Simulation summary

- H atom transfer from adsorbed C2H4 to the Al-terminated θ-CuAl2(001) surface, leaving CH2CH*: rev-vdW-DF2 r(C···H) of the scissile bond in the transition structure 1.79 Å, absolute value of the transition-state imaginary frequency, frozen slab 1002 1/cm, net adsorbate charge at the transition state from Bader analysis -2.05 e, zero-point vibrational energy correction to the forward reaction barrier -0.18 eV
- bond scission of adsorbed CH3CH(CH3)OH that gives CH3C(CH3)OH* and H* on iridium (111): rev-vdW-DF2 r(C···H) of the scissile bond in the transition structure 1.86 Å, absolute value of the transition-state imaginary frequency, frozen slab 616 1/cm, net adsorbate charge at the transition state from Bader analysis 0.27 e, zero-point vibrational energy correction to the forward reaction barrier -0.18 eV